Computed values

We ran DFT-PBEsol on Na2LiMoO3F3 [R3] and found that its computed smallest direct gap is 4.126 eV.
We ran DFT-HSE06 on RbCl2 [I4/mmm] (-1.5% biaxial strain in the (110) plane) and found that its cell length a is 4.597 Å, its length of lattice vector c is 21.35 Å, its D_calc is 2.302 g/cc, its nearest-neighbor distance averaged over all atoms is 2.719 Å, its distance from chlorine to the closest atom in its first coordination shell is 2.057 Å and its maximum distance from Cl to its first-shell neighbors is 2.853 Å.
When TiWMn4 [F-43m] is calculated with optB88-vdW, the density of states N(E) averaged over approximately EF ± 0.2 eV is 1.587 states/eV per atom.
When Co3Ir3W2 [P-6m2] (+1.5% biaxial strain in the (11-20) plane, other dimensions held) is calculated with PBEsol+DMFT, the computed bandgap energy is 0.00 eV.
We ran DFT (LDA) on PdPtRhV [P4mm] and found that its density of states N(E) averaged over approximately EF ± 0.4 eV is 0.998 states/eV per atom.
We ran DFT-r2SCAN on InCo2Mn [Fm-3m] (on the lattice of MnCo2Al) and found that its net spin moment is 1.15 μB per atom.
We ran DFT-PBEsol on Pt5Pd [C2/m] (-1.5% uniaxial strain along [010]) and found that its volume is 14.8 Å3/atom.
We ran DFT-PBEsol on RuLaCa2O6 [C2/m] and found that its ΔEf is -2.45 eV per atom.
We ran DFT-PBEsol on MgPb2S3 [Amm2] and found that its volume is 23.5 Å3/atom.
We ran r²SCAN+D3(BJ)-ATM on C6H6In2F2O4 [P-1] (at 1 GPa) and found that its computed smallest direct gap is 3.534 eV.
When Pb2FeAsO6 [Fm-3m] is calculated with DFT-r2SCAN (remark: not the ground state), the D_calc is 9.081 g/cc, the nearest-neighbor distance averaged over all atoms is 2.051 Å, the cell length a is 7.769 Å and the mean As-site bond distance (CN = 6) is 1.854 Å.
We ran DFT-r2SCAN on CrBO4 [I-4] and found that its ΔEf is -2.03 eV per atom.
When ZnAg2Pt6 [Fmmm] is calculated with DFT-HSE06, the computed bandgap energy is 0.00 eV.
When hexagonal InGaO3 [P63/mmc] (+3.38% shear strain between [11-20] and [0001]) is calculated with DD-r²SCANH, the computed bandgap energy is 4.07 eV. In the lab, unstrained InGaO3 (β-Ga2O3 type, C2/m) shows a band gap of 3.3 eV (approximate).
When hafnium orthosilicate [F-43m] (+2.4% uniaxial strain along [110], other dimensions held) is calculated with SCAN+rVV10, the computed bandgap energy is 5.16 eV. Measurements on unstrained HfSiO4 (amorphous) find a band gap of 6.0 eV.
We ran LAK on BaZn7O8 [P3m1] and found that its electron band mass is 0.24 mₑ.
We ran DFT-r2SCAN on PtCo2PdGe2 [P3m1] and found that its compression modulus is 158 GPa.
When Hf2Mn3Fe [R-3m] (+2.25% biaxial strain in the (10-10) plane, other dimensions held) is calculated with DFT-PBEsol (remark: doubtful), the E(ε) − E(0) is 19.30 meV atom⁻¹.
We ran PET-OMat-S (machine-learned potential) on Co3Cu3Bi2 [Amm2] (remark: without LO-TO splitting) and found that its top zone-centre optical mode is 221 cm-1.
We ran r²SCAN+D3(BJ) on SnF4 [C2/c] (at 4 GPa) and found that its electron band mass is 0.49 mₑ.
We ran rev-vdW-DF2 on ZnHgS2 [P21/m] (on the lattice of CdHgS2) and found that its harmonic average of the effective mass of holes over crystal directions is 0.323 mₑ.
When Ga3InBP5 [R3m] (-0.75% biaxial strain in the (11-20) plane) is calculated with evGW0@r²SCAN, the computed smallest direct gap is 0.969 eV.
When Bi3InSe2Te4 [Imm2] is calculated with MS-PBEl, the density of states N(E) averaged over approximately EF ± 0.2 eV is 0.519 states/eV per atom.
When PtCo6Ni [P-6m2] is calculated with DFT-PBEsol, the D_calc is 11.41 g/cc, the nearest-neighbor distance averaged over all atoms is 2.447 Å, the cell length a is 5.031 Å, the length of lattice vector c is 4.031 Å and the mean Ni-site bond distance (CN = 12) is 2.502 Å.
We ran DFT-PBEsol on In2BiAs [P-4m2] and found that its elastic stiffness coefficient c44 is 21.47 GPa, its Poisson's ratio from the Hill-averaged bulk and shear moduli is 0.325, its vL (polycrystal) is 3.217 km s⁻¹, its isotropic aggregate VS is 1.639 km s⁻¹ and its Debye temperature ΘD from the average sound velocity is 170.7 K.
We ran DFT-r2SCAN on Al3InSb3As [P3m1] (-1% biaxial strain in the (11-20) plane) and found that its cell length a is 4.309 Å, its length of lattice vector c is 14.18 Å, its D_calc is 4.592 g/cc, its nearest-neighbor distance averaged over all atoms is 2.605 Å, its distance from antimony to the closest atom in its first coordination shell is 2.645 Å and its maximum distance from Sb to its first-shell neighbors is 2.799 Å.
We ran DFT-r2SCAN on wurtzite cadmium sulphide and found that its compression modulus is 61 GPa. In experiments on it, the bulk modulus is 62.6 GPa (wurtzite).
When Al5RuCuCo2Pt [Cm] (+1.5% uniaxial strain along [010]) is calculated with DFT-r2SCAN, the volume is 13.9 Å3/atom.
We ran optPBE-vdW on CdP2 [R3m] and found that its density of states N(E) averaged over approximately EF ± 0.2 eV is 0.130 states/eV per atom.
When Ag4SiGeS6 [P1] (+1% uniaxial strain along [100]) is calculated with DFT-r2SCAN, the maximum distance from S to its first-shell neighbors is 2.620 Å and the mean transverse normal strain is -0.335 %.
We ran WC on MnPb4Se2Te3 [I4mm] (-2.4% biaxial strain in the (001) plane) (remark: not the ground state) and found that its net spin moment is 0.50 μB per atom.
When CoMnV6 [Pm-3] is calculated with SevenNet-l3i5 (machine-learned potential), the vL (polycrystal) is 6.711 km s⁻¹, the isotropic aggregate VS is 3.140 km s⁻¹ and the Debye temperature ΘD from the average sound velocity is 452.3 K.